According to HSE, a neutral Sn-on-Se antisite (site 2 of 2) in Sn5GeSe6 (C2/m) (36-atom cell, from the pure elements) (remark: doubtful: it includes the strain energy of another functional's geometry) has an energy of formation of 1.53 eV.

At the r²SCAN level, a neutral silver vacancy (6-fold site) in Ag5 Sr1 (F4̄3m) (supercell size: 24 atoms, chemical potential limit: Ag-rich) shows an energy of formation of 0.56 eV.